First-principles data

## amorphous SiO2 surface with 2.1 trimethylsiloxy and 2.1 OH groups per nm², band of the antisymmetric Si-C stretch of CH3 bonded to Si (mixed with the rock of CH3 bonded to Si; 5 modes per cell), slab model with a cell area of 1.5 nm²
r2SCAN+rVV10 results
remark: one small patch, and a learned potential made the glass
mean internuclear distance r of the bonds taking part in the stretch: 1.860 Å
Cartesian interatomic force constant along the bond: 15.2 eV/Å²